We ran transition-state theory on rev-vdW-DF2//r2SCAN+rVV10 on the reaction C2H3O2* → C2H2O + HO* at a full inhibitor layer of acetic acid (bound by AcOH → C2H3O2* + ½ H2; 7.2 per nm²) on bare (111) face of platinum (1.67 nm² supercell) (remark: r2SCAN+rVV10 missed its lab check on layers' densities and losses; a higher saddle may lie on the way; the saddle may be that of another motion; with estimated vibrations) and found that its base-10 logarithm of the forward rate constant in s⁻¹ at 250 °C is -17.7.
When the reaction C5H13O2Si* + H* → C3H8 + C2H6O2Si* at a full inhibitor layer of trimethoxy(propyl)silane (bound by Si(nPr)(OMe)3 + H* → SiC5H13O2* + CH4O; 2.0 per nm²) on model native oxide of W: a-WO3, 4.1 OH nm⁻² (1.46 nm² supercell) is calculated with transition-state theory on rev-vdW-DF2//r2SCAN+rVV10 (remark: r2SCAN+rVV10 missed its lab check on layers' densities and losses; a higher saddle may lie on the way; a lower path may exist; one patch of a glass that a learned potential made; with estimated vibrations), the base-10 logarithm of the forward rate constant in s⁻¹ at 250 °C is -6.4.
We ran transition-state theory on HSE06-D3(BJ)//r2SCAN+rVV10 on the reaction C4H11O3Si* + H* → C4H10 + H2O3Si* at a full inhibitor layer of butyltrihydroxysilane (bound by Si(nBu)(OH)3 + OH* → SiC4H11O3* + H2O; 4.2 per nm²) on amorphous HfO2 with 6.7 OH per nm² (1.19 nm² cell) (remark: r2SCAN+rVV10 missed its lab check on layers' densities and losses; a higher saddle may lie on the way; one patch of a glass that a learned potential made; other bonds change too; with estimated vibrations) and found that its base-10 logarithm of the forward rate constant in s⁻¹ at 250 °C is -15.7.
We ran transition-state theory on rev-vdW-DF2//r2SCAN+rVV10 on the reaction C2F3O2* → C2F3O* + O* at a full inhibitor layer of CF3COOH (bound by CF3COOH → C2O2F3* + ½ H2; 5.6 per nm²) on TiN(100) (clean surface) (1.78 nm² supercell) (remark: r2SCAN+rVV10 missed its lab check on layers' densities and losses; with estimated vibrations) and found that its base-10 logarithm of the forward rate constant in s⁻¹ at 250 °C is -12.3.
When the reaction C8H11O2Si* + H* → C6H6 + C2H6O2Si* at a full inhibitor layer of trimethoxy(phenyl)silane (bound by SiPh(OMe)3 + H* → SiC8H11O2* + CH4O; 1.8 per nm²) on amorphous Al2O3 with 7.2 OH/nm² (1.11 nm² supercell) is calculated with transition-state theory on rev-vdW-DF2//r2SCAN+rVV10 (remark: r2SCAN+rVV10 missed its lab check on layers' densities and losses; one patch of a glass that a learned potential made; the slab has a lower form; with estimated vibrations), the base-10 logarithm of the forward rate constant in s⁻¹ at 250 °C is -0.8.